Computed values

| Crystal | Case | Functional | Remark | Result |
|---|---|---|---|---|
| reaction Si2H6* → 2 SiH3* on Si-terminated CoSi2(111) precovered with 1.8 PF3 per nm² | 1.12 nm² surface supercell | RPBE//rev-vdW-DF2 | not checked against measurements | reaction energy (each species adsorbed separately) -1.07 eV |
| a-Al2O3 with a surface OH coverage of 7.2 per nm² | reaction tBuCOOH → O2CtBu* + H* (by O-H scission; tBuCOOH = pivalic acid), 1.11 nm² surface unit cell | rev-vdW-DF2//r²SCAN+rVV10 | not checked against measurements; one patch of a glass that a learned potential made; the slab has a lower form | reaction energy (from the separated reactants to the adsorbed products, with the surface annealed) -1.47 eV |
| reaction Ru(acac)2(CO)2* → Ru(acac)(CO)2* + acac* on Ru(0001) | acac: acetylacetonate | r²SCAN+rVV10//rev-vdW-DF2 | this method puts whole depositions too far uphill | reaction energy (each species adsorbed separately) -1.67 eV |
| the reaction SiH2F2* → SiH2F* + F* on Mo(111) | - | r²SCAN+rVV10//rev-vdW-DF2 | not checked against measurements | reaction energy (each species adsorbed separately) -1.24 eV |
| bond-breaking step that turns adsorbed AlClI into adsorbed AlI plus chlorine adatom on Al/Co-terminated CoAl(110) | - | r²SCAN+rVV10//rev-vdW-DF2 | this method puts whole depositions too far uphill; a bond is so stretched that an adsorbate may be little more than its pieces; the slab's lower magnetic state isn't used | reaction energy (each species adsorbed separately) 0.51 eV |
| reaction RuCp2* → Ru(Cp)* + (Cp)* on Al-terminated RuAl(100) | - | rev-vdW-DF2 | this method puts whole depositions too far uphill | reaction energy (each species adsorbed separately) -1.90 eV |
| surface reaction CCH2CH2CHCCH2CHC_ads → CCH2CH2CCCH2CHC_ads + H_ads on single-crystal Ir(211) | - | r²SCAN+rVV10//rev-vdW-DF2 | not checked against measurements | reaction energy (each species adsorbed separately) -0.73 eV |
| the reaction SiBr3* → SiBr2* + Br* on Si-terminated ZrSi2(021) (axes c < a < b) | - | r²SCAN+rVV10//rev-vdW-DF2 | not checked against measurements | reaction energy (each species adsorbed separately) -0.89 eV |
| reaction Ni(CH3CH(CH3)NC(CH3)NC(CH3)CH3)(iPr-amd)* → Ni(iPr-amd)* + CH3CH(CH3)NC(CH3)NC(CH3)CH3* on Ni-terminated δ-Ni2Si(100) (axes b < a < c) | iPr-amd: N,N'-diisopropylacetamidinate | rev-vdW-DF2 | this method puts whole depositions too far uphill | reaction energy (each species adsorbed separately) -0.89 eV |
| clean TiN(100) | reaction Ru(tmm)(CO)3 → Ru(tmm)(CO)2* + CO* (Ru(tmm)(CO)3 = tricarbonyl(trimethylenemethane)ruthenium) at a full inhibitor layer of ethanethiol (bound by EtSH → C2H5S* + ½ H2; 5.0 per nm²), 1.78 nm² surface unit cell | rev-vdW-DF2//r²SCAN+rVV10 | not checked against measurements | reaction energy (from the separated reactants to the adsorbed products) 1.23 eV |
| reaction Ti(N(CH3)2)(Cp)* → Ti(Cp)* + N(CH3)2* on Al-terminated γ-TiAl(110) | - | RPBE//rev-vdW-DF2 | this method puts whole depositions too far uphill; may include the slab's own magnetism | reaction energy (each species adsorbed separately) -0.04 eV |
| reaction TiH(N(CH3)2)2Cl* + H* → Ti(N(CH3)2)2Cl* + H2* on Al-terminated Al3Ti(110) | - | rev-vdW-DF2 | this method puts whole depositions too far uphill | reaction energy (each species adsorbed separately) 0.52 eV |
| reaction Ti(cyclo[CCHCHCHCH])* → Ti* + cyclo[CCHCHCHCH]* on Si-terminated C49-TiSi2(021) (axes a < c < b) | - | r²SCAN+rVV10//rev-vdW-DF2 | this method puts whole depositions too far uphill | reaction energy (each species adsorbed separately) 1.44 eV |
| a-HfO2 with a surface OH coverage of 6.7 per nm² | reaction [C2H3O2]* + Hf(MeCp)2Me2 → Me* + [C2H3O2]Hf(MeCp)2Me* (Hf(MeCp)2Me2 = dimethylbis(methylcyclopentadienyl)hafnium) at a full inhibitor layer of acetic acid (bound by AcOH + OH* → C2H3O2* + H2O; 6.7 per nm²), 1.19 nm² surface unit cell | r²SCAN+rVV10 | not checked against measurements; one patch of a glass that a learned potential made; other bonds change too | reaction energy (from the separated reactants to the adsorbed products) 0.89 eV |
| α-cristobalite SiO2(101) with 4.9 Q3 silanols (single Si-OH) per nm² | reaction O-Hf(OMe)3* → O-HfH(OMe)2* + H2C=O (β-hydride elimination; following O-H* + Hf(OMe)4 → O-Hf(OMe)3* + MeOH; the grafted Hf is bonded to one O and one OH of the surface), surface cell area 1.63 nm² | ωB97M-V//r²SCAN+rVV10 | not checked against measurements | reaction energy (to the separated products) 2.98 eV; reaction energy (to the adsorbed products, before desorption) 2.24 eV; desorption energy of the gaseous product 0.74 eV |
| Al(CH3)* → Al* + CH3* on the Al/Ni-terminated NiAl(110) surface | - | optB88-vdW//rev-vdW-DF2 | this method puts whole depositions too far uphill | reaction energy (each species adsorbed separately) 1.33 eV |
| β-Si3N4(0001) with 6.0 OH/nm² and 6.0 NH/nm² | reaction O-H* + Hf(MeCp)2Me2 → O-Hf(MeCp)2Me* + CH4 (Hf(MeCp)2Me2 = dimethylbis(methylcyclopentadienyl)hafnium), 1.50 nm² surface unit cell | r²SCAN+rVV10 | not checked against measurements; the slab has a lower form | reaction energy (from the separated reactants to the adsorbed products) -2.54 eV; reaction energy (from the separated reactants to the separated products) -2.37 eV; reaction energy (from the separated reactants to the separated products, with the surface annealed) -2.49 eV; desorption energy of the gaseous product 0.17 eV |
| SiCl2I(ads) → SiCl2(ads) + I(ads) on Si-terminated Mo3Si(110) | - | optB88-vdW//rev-vdW-DF2 | not checked against measurements | reaction energy (each species adsorbed separately) 0.01 eV |
| bare Rh(111) | reaction Et* + H* → C2H6 (ligand's removal by adsorbed hydrogen; following C2H6 → Et* + H*), 0.99 nm² cell | r²SCAN+rVV10 | not checked against measurements; r2SCAN+rVV10's magnetism here may be an artefact | reaction energy (to the separated products) 0.44 eV; reaction energy (to the adsorbed products, before desorption) 0.04 eV; desorption energy of the gaseous product 0.40 eV |
| step SiH4* + I* → SiH3* + HI* on TaSi2(10-12) with Si termination | - | optB88-vdW//rev-vdW-DF2 | not checked against measurements; the surface itself rearranges | reaction energy (each species adsorbed separately) 1.12 eV |
| chlorine-terminated Ge(001)-2×1 surface | reaction C (second layer) + Ge (top layer) → C (top layer) + Ge (second layer) (direct exchange between the top two layers; the two bonded atoms swap places directly, with no adatom or vacancy to help), surface cell area 2.56 nm² | rev-vdW-DF2//r²SCAN+rVV10 | not checked against measurements | reaction energy 0.56 eV |
| (100)-(2×1) Si0.5Ge0.5 with one Cl on each dimer atom | etch step (*Si)SiCl3 + H(g) → *Si• + SiHCl3(g) (H• breaking the last Si-Si back bond; once the site has reacted with 2 Cl2), surface unit cell of 1.22 nm² | r²SCAN+rVV10 | not checked against measurements; includes the strain of a crowded layer; one random arrangement of the alloy; other bonds change too | reaction energy (from the separated reactants to the separated products) -3.49 eV; reaction energy (from the separated reactants to the adsorbed products, before desorption) -3.79 eV; desorption energy of the gaseous product 0.31 eV |
| the reaction SiCl2OH* → SiClOH* + Cl* on Si-terminated hexagonal MoSi2(10-11) | - | RPBE//rev-vdW-DF2 | not checked against measurements | reaction energy (each species adsorbed separately) -0.21 eV |
| bare W(110) | reaction SiH2(NEt2)2 → SiH2(NEt2)* + NEt2* (SiH2(NEt2)2 = bis(diethylamino)silane), 1.13 nm² cell | optB88-vdW//r²SCAN+rVV10 | not checked against measurements | reaction energy (from the separated reactants to the adsorbed products) -3.16 eV |